Calculations on an iridium-for-gallium substitution (Ir<sub>Ga</sub>) in monoclinic InGaZnO<sub>4</sub> (space group P2/m, #10) (Ga and Zn ordered in rows, charge +1, spin 1/2, about Cs symmetry, nucleus: Zn with 4 O at 1.95 to 2.05 Å, 3.45 Å from the atom with the most spin, mean of 2 alike) with HSE06 (remark: the isotropic part lacks core polarization) yield a smallest-magnitude principal value of the ⁶⁷Zn hyperfine tensor of 5.93 MHz, an intermediate-magnitude principal value of the ⁶⁷Zn hyperfine tensor of 6.08 MHz and a ⁶⁷Zn HFC tensor eigenvalue of greatest magnitude of 8.85 MHz.

Calculations on dissociation of adsorbed CH<sub>4</sub> into adsorbed CH<sub>3</sub> and an adsorbed H atom on Al-terminated γ-TiAl(110) with rev-vdW-DF2 (remark: this method missed its lab check) yield an activation energy from the adsorbed reactant of 1.50 eV and an apparent activation energy relative to the gas-phase reactant of 1.39 eV.